Computed values

According to ωB97M-V/SMD//B3LYP-D4, the splitting of the Si–O linkage of Si(NHSiH3)(OSiH3)(OH)-OSiH3 (a molecular model of silicon oxynitride) by HF acting with the H3O⁺ cation in aqueous media (explicit solvation by 3 extra waters, 1 molar etchant in preassociated form, associative channel) (remark: this method missed its lab check) has an electronic energy of the pre-reaction complex with respect to the separated reactants of -45.3 kJ mol⁻¹, an electronic energy of TS1 (Si–F bond formation and H transfer) relative to the separated reactants of -44.0 kJ mol⁻¹, an electronic energy change on forming the intermediate adduct from the isolated reactants of -97.1 kJ mol⁻¹, a ΔE(TS2, Si–O cleavage + H transfer) vs. separated reactants of -43.6 kJ mol⁻¹ and a relative electronic energy of the product complex (separated reactants set to zero) of -55.9 kJ mol⁻¹.
According to ωB97M-V/SMD//B3LYP-D4, the Ga-O bond-breaking reaction in wet etching of Ga silicate (cluster model [Ga(OH)3-OSi(OH)3]⁻) by aqueous HF (1 M etchant, 3 more waters treated explicitly, bond from the metal to the incoming group forms first) (remark: this method missed its lab check; includes the metal's uptake of water; the metal may hold too few waters; forms with a further bridge, which can be much lower, were left out) has an electronic energy of the pre-reaction complex with respect to the separated reactants of -82.2 kJ mol⁻¹, an electronic energy of the first transition state (Ga-F bond formation) relative to the separated reactants of -54.0 kJ mol⁻¹, an E_el(INT1, bond intact, new non-water group on the metal) − E_el(separated reactants) of -94.9 kJ mol⁻¹, a TS2 electronic energy (2 × H transfer, vs. free reactants) of -38.3 kJ mol⁻¹, an electronic energy of the second intermediate (bond intact, new non-water ligand on the metal) relative to separated reactants of -67.2 kJ mol⁻¹ and a ΔE(TS3, Ga–O cleavage) relative to isolated reactants of -61.5 kJ mol⁻¹.